| Formula | Case | Functional | Remark | ²⁹Si isotropic hyperfine coupling constant [MHz] | Anisotropic ²⁹Si hyperfine constant b (A∥ = a + 2b) [MHz] |
|---|---|---|---|---|---|
| 4H-SiC | Sc_Si–Va_C complex, 4H polytype, charge -2, spin 1/2, on the hexagonal site of C and the quasi-cubic site of Si, about Cs symmetry, nucleus: Si with 4 C at 1.87 to 1.89 Å, 5.83 Å from the atom with the most spin, mean of 2 alike | PBEsol on HSE06 geometries | rough, as it's sensitive to the k-mesh; the isotropic part lacks core polarization | -11.7 | -0.40 |